At the r2SCAN+rVV10 level, CoMnTe2 (P-4m2, #115) shows a net spin moment of 0.00 Bohr magnetons per atom.

According to DFT-r2SCAN, SiB10P10 (I41md, #109) has a ρ_calc of 2.94 g/cm³, an E_compound − E_competing phases of 29 meV/atom and an E_coh of 5.22 eV atom⁻¹.

At the DFT-r2SCAN level, CdAuS2 (C2/m, #12) shows a net spin moment of 0.00 Bohr magnetons per atom.

According to DFT-r2SCAN, Mn6WO12 (R-3) has an E_f of -2.08 eV atom⁻¹.

At the r2SCAN+U level, LaCoInO5 (R3, #146) shows a cell volume per atom of 12.0 Å³/atom.

At the DFT-r2SCAN level, Ba4CoFeN4 (P63/m, #176) shows an E_f of -0.56 eV atom⁻¹.

According to DFT-r2SCAN, AgHf2O3(BO3) (P21/m, #11) has a ρ_calc of 7.23 g/cm³, an E_compound − E_competing phases of 209 meV/atom and an E_coh of 6.63 eV atom⁻¹.

At the r2SCAN+U+rVV10 level, Fe3O(HPO4)2(OH)3 (Cm, #8) shows a calculated E_gap of 2.26 eV.

At the DFT-r2SCAN level, TaVO5 (P4/n, #85) shows an E_f of -2.81 eV atom⁻¹.

According to DFT-r2SCAN, Ga2V2S5 (R-3m, #166) has a net spin moment of 0.00 Bohr magnetons per atom.

At the DFT-r2SCAN level, lead(II) molybdate (PbMoO4) (P2/c, #13) shows an E_f of -1.91 eV atom⁻¹. In the lab, PbMoO4 (wulfenite, I41/a) shows a formation enthalpy of -1051.9 kJ/mol (298.15 K).

At the DFT-r2SCAN level, the (11-2) surface of CeMnFeB6 (C2/m) shows a surface energy σ of 2.33 J m-2.

According to r2SCAN+rVV10, Ge5Se4S (C2/m, #12) has a ρ_calc of 5.05 g/cm³, an E_compound − E_competing phases of 8 meV/atom and an E_coh of 3.66 eV atom⁻¹.

At the DFT-r2SCAN level, Mg3NiAlMo6N12 (P312, #149) shows an incompressibility of 262 GPa.

According to r2SCAN+U, VP2O7 (P21, #4) has an E_f of -2.46 eV atom⁻¹.

At the DFT-r2SCAN level, Zn2GeN2 (I41/amd, #141) shows a net spin moment of 0.00 Bohr magnetons per atom.